DFT results

## N interstitial solute at the Sigma 3 (111) symmetric tilt grain boundary with [1-10] tilt axis in CsCl-type IrAl, Γ = 1/0.62 atoms/nm²
r2SCAN results
remark: not checked against measurements
E_seg at the most stable site, relative to a bulk IrAl interstitial site (negative = bound): -2.52 eV